DFT results

crystal; space group; case; theory; remark; a_iso(²⁷Al) [MHz]; axial part b of the aluminum-27 hyperfine interaction (A∥ = A_iso + 2b) [MHz]
wurtzite AlN; P63mc; Y on Al's site, charge +1, spin 1/2, about Cs symmetry, nucleus: Al with 4 N at 1.86 to 1.90 Å, 5.27 Å from the atom with the most spin, mean of 2 alike; PBEsol on HSE06 geometries; the isotropic part lacks core polarization; 0.61; 0.19
α-Al2O3; #167; substitutional Hf on the Al site next to an Al vacancy, charge -1, spin 1/2, about C1 symmetry, nucleus: Al with 6 O at 1.88 to 1.94 Å, part of the defect, 3.66 Å from the atom with the most spin; HSE06; the isotropic part lacks core polarization; -0.37; 0.38